Relaxed structures from a DFT study of the gas-phase abstraction Rh(Me-amd)(CO)2 + F → Rh(CH3NC(CH2)NCH3)(CO)2 + HF; Me-amd: N,N'-dimethylacetamidinate

They can include metastable forms and fragments. Learned potentials proposed many of the starting structures.

The reactants' complex (6 C, 1 F, 9 H, 2 N, 2 O and 1 Rh atoms, doublet), relaxed in ωB97X-D3(BJ):
21
pbc="F F F"
Rh 0.002 -0.644 -1.47
C 2.249 -0.574 0.729
H 3.037 -1.014 0.1
H 2.741 0.097 1.451
H 1.743 -1.385 1.28
N 1.323 0.154 -0.12
C 0.305 0.833 0.409
C 0.149 1.14 1.865
H -0.346 0.272 2.331
H -0.477 2.027 2.024
H 1.121 1.292 2.351
N -0.624 1.062 -0.52
C -1.984 1.402 -0.143
H -2.467 0.583 0.417
H -2.011 2.319 0.469
H -2.568 1.598 -1.054
C -1.517 -0.995 -2.602
O -2.457 -1.199 -3.202
C 1.004 -2.17 -2.086
O 1.601 -3.091 -2.371
F -0.823 -1.708 0.141
